Calculated properties

formula, symmetry, functional, result
ordered Hf₀.₅Ti₀.₅Se₂, "P2₁, No. 4", r²SCAN, mean distance from Hf to its 7 nearest neighbours 2.717 Å; mean distance from Ti to its 7 nearest neighbours 2.655 Å
HfSe2, P21/c, r²SCAN, mean distance from Hf to its 7 nearest neighbours 2.735 Å
Hf3ZrB4, Cm, r²SCAN, mean distance from Hf to its 7 nearest neighbours 2.558 Å; mean distance from Zr to its 7 nearest neighbours 2.566 Å